DFT results

[r²SCAN ΔSCF on r²SCAN+rVV10 geometries] clean a-InGaZnO4 slab, C atom (bonded to 2 H, C and In, and to Zn of the surface) of intact adsorbed InEt3, θ = 0.86 nm⁻² (remark: its lab check passed, but had no case like this; one small patch, and a learned potential made the glass; at best metastable, as a reacted form is lower): carbon 1s ionisation energy referred to the adsorbate-free surface's vacuum level after calibration against a single measured line = 289.63 eV
[HSE06] m-hafnium oxide, Al_Hf-F_i, charge -1, spin 1/2, about C1 symmetry, nucleus: Hf with 8 O at 2.04 to 2.33 Å, 2.22 Å from the atom with the most spin (remark: this charge is never the stable one; the isotropic part lacks core polarization): ¹⁷⁷Hf HFC principal value Aii (lowest in magnitude) = -20.9 MHz, ¹⁷⁷Hf principal hyperfine coupling constant (middle by magnitude) = -21.7 MHz, largest-magnitude principal value of the ¹⁷⁷Hf hyperfine tensor = -23.0 MHz
[HSE06-D3(BJ)//r²SCAN+rVV10] amorphous SiO2 with 4.1 OH per nm², full inhibitor layer of 1,2-ethanedithiol (bound by ethanedithiol → C2H5S2* + H*, opening a bond of the surface), 1.45 nm² cell, 3.4 molecules per nm² (remark: r2SCAN+rVV10 missed its lab check on layers' densities and losses; one patch of a glass that a learned potential made; sensitive to the site; the slab has a lower form; this layer may not form): layer-averaged reaction energy per molecule = -0.56 eV, reaction energy for reinstating the most weakly bound molecule in the layer = -0.49 eV
[transition-state theory on optB88-vdW//r²SCAN+rVV10] clean Ru(0001) surface, reaction [C5H14NSi]* + Ru(acac)2(CO)2 → acac* + [C5H14NSi]Ru(acac)(CO)2* (Ru(acac)2(CO)2 = bis(acetylacetonato)dicarbonylruthenium) at a full inhibitor layer of (dimethylamino)trimethylsilane (bound by SiMe3(NMe2) → SiC5H14N* + ½ H2; 1.9 per nm²), surface cell area 1.57 nm², p = 10 Pa (remark: not checked against measurements; from a constrained structure, not a true saddle; the final products' energy is unknown; with estimated vibrations): log10 of the net rate per site in s⁻¹ at 150 °C, for this reaction in the absence of competing ones = -40.4, log10 of the net rate per site in s⁻¹ at 250 °C, for this reaction in the absence of competing ones = -33.3, log10 of the net rate per site in s⁻¹ at 350 °C, for this reaction in the absence of competing ones = -28.5
[ωB97M-V//r²SCAN+rVV10] Si(100)-(2×1), with one H on each dimer atom, etch step (*Si)2(*SiH)CH + H2O2(g) → (*Si)2CH(OH) + *SiH(OH) (H2O2 breaking the C-Si dimer bond; C in place of the reacting Si atom), 1.18 nm² cell (remark: not checked against measurements): E(product) − E(separated reactants) = -4.01 eV